Simulation summary

HfZrMoSi2 (space group No. 65) by r²SCAN -> bulk elastic modulus 177 GPa